Simulation summary

An O atom (bonded to 2 In and 1 Ga; 3.80 Å from the defect) at an O vacancy (charge 0; the missing O was bonded to 2 In and 1 Ga; nearest metals Ga at 1.7 Å, In at 2.0 Å, In at 2.5 Å, Zn at 2.9 Å and In at 3.0 Å) in amorphous InGaZnO4 (cooled at 270 K/ps) was studied in r2SCAN (remark: not checked against measurements; a learned potential made the glass; with the core hole its sign may differ), where its initial-state contribution to the O 1s binding energy shift from the average over O atoms in the defect-free film equals -0.18 eV and its initial-state O 1s core-level shift (CLS) from the same atom's binding energy in the pristine structure equals 0.08 eV.